Computed values

When trigonal ReMo<sub>3</sub>S<sub>7</sub>Se in P3m1, no. 156 (+1% biaxial strain parallel to (0001)) is calculated with PBE+D3(BJ) (remark: doubtful), the density of states within about 0.4 eV of the Fermi level is 0.274 states/eV per atom and the spin polarisation near the Fermi level is 18.18 %. We ran PBEsol on ZrTi$_{2}$N$_{3}$ in P-3m1 (+1.5% uniaxial strain along [0001]) and found that its density of states within about 0.2 eV of the Fermi level is 0.362 states/eV per atom, its energy relative to the unstrained cell is 2.457 meV/atom and its uniaxial stress, positive in tension is 5.392 GPa. When NiCu$_{2}$Al$_{3}$ in P4/mmm is calculated with PET-OMat-S (machine-learned potential), the shear modulus (Hill average) is 41.37 GPa, the Young's modulus (Hill average) is 112.4 GPa, the elastic constant C11 is 148.3 GPa, the elastic constant C12 is 125.2 GPa, the elastic constant C13 is 123.0 GPa and the elastic constant C33 is 151.9 GPa. When PbGeSSe in Pmc2$_{1}$ (-0.5% biaxial strain in the (010) plane) is calculated with GW (G0W0@PBE), the calculated smallest direct gap is 1.114 eV. We ran PBEsol on B2 TiCu in Pm-3m (started as CsCl type) (remark: doubtful) and found that its density of states within about 0.2 eV of the Fermi level is 0.985 states/eV per atom and its spin polarisation near the Fermi level is -7.76 %. We ran PET-OMat-S (machine-learned potential) on CsLa$_{2}$CAs in P4mm and found that its volume is 39 Å³ per atom. We ran MACE-MPA-0+D3(BJ) (machine-learned potential) on Hf2NbTiO8 in I-42m and found that its energy of formation is -3.3 eV per atom. When face-centered cubic cobalt metal (+1% biaxial strain in the (110) plane) is calculated with MACE-MPA-0 (machine-learned potential), the energy relative to the unstrained cell is 2.709 meV/atom and the mean in-plane stress, positive in tension is 3.896 GPa. When Ba$_{4}$PbZr$_{5}$O$_{15}$ in Cmmm is calculated with PBE, the density is 6.423 g/cm³, the mean distance to the nearest neighbour is 2.281 Å, the lattice constant a is 5.967 Å, the lattice constant b is 29.82 Å, the lattice constant c is 4.220 Å and the mean distance from the Pb site to its 12 nearest neighbours is 2.982 Å. When ZrSn$_{3}$S$_{8}$ in C2/m is calculated with PBE0@PBE (remark: doubtful: the k-points may have missed a band edge, or a crossing of bands), the calculated band gap is 1.6 eV. We ran r²SCAN+rVV10 on WSnS4 in P-6m2 and found that its volume is 20 Å³ per atom. We ran PBEsol on VMoGe$_{2}$Si$_{2}$ in F222 (remark: doubtful: it includes the strain energy of another functional's geometry) and found that its energy of formation is -0.3 eV per atom. When wolframite-type MgWO4 in P2/c (-1% biaxial strain in the (010) plane) is calculated with MACE-MPA-0+D3(BJ) (machine-learned potential), the energy relative to the unstrained cell is 1.789 meV/atom and the mean in-plane stress, positive in tension is -2.574 GPa. We ran LDA on HfTi2N2O in I4mm and found that its lattice constant a is 3.048 Å, its lattice constant c is 12.87 Å, its density is 8.839 g/cm³, its mean distance to the nearest neighbour is 2.078 Å, its shortest distance from O to its first shell of neighbours is 2.124 Å and its longest distance from O to its first shell of neighbours is 2.224 Å. When orthorhombic NbWTi2O8 in #71 is calculated with LDA, the volume is 11 Å³ per atom. When AlPO4 in I-4 (+1% biaxial strain in the (001) plane) is calculated with PBEsol, the calculated band gap is 5.7 eV. When unstrained AlPO4 (phase not stated) is measured, the optical gap is 8.1 eV. When Nb$_{2}$CP MAX phase is calculated with LAK, the energy of formation is -0.9 eV per atom. We ran HSE06@PBE on a sheet of SnO and found that its ionization potential is 6.0 eV. When InN (indium mononitride) (-1% biaxial strain in the (10-10) plane) is calculated with GFN1-xTB (tight binding), the lowest optical phonon at the zone centre (negative if imaginary) is 66.87 cm⁻¹. We ran r2SCAN on NaLiMg$_{2}$F$_{6}$ in Amm2 (+2% biaxial strain in the (100) plane) and found that its volume is 11 Å³ per atom. When HfSi$_{2}$O$_{6}$ in C2 is calculated with PET-OMAD-S (machine-learned potential), the volume is 16 Å³ per atom. We ran PBE on NaBiH6 in R-3 and found that its lattice constant c is 14.93 Å, its density is 3.551 g/cm³, its mean distance to the nearest neighbour is 1.961 Å, its shortest distance from Bi to its first shell of neighbours is 1.914 Å and its longest distance from Bi to its first shell of neighbours is 1.914 Å. When Mo$_{4}$FeCoB$_{4}$ in P4/m (-1% biaxial strain in the (110) plane) is calculated with MACE-MPA-0 (machine-learned potential), the energy relative to the unstrained cell is 3.809 meV/atom and the mean in-plane stress, positive in tension is -6.034 GPa. We ran r2SCAN on HfVRe in Imma and found that its density of states within about 0.2 eV of the Fermi level is 0.445 states/eV per atom.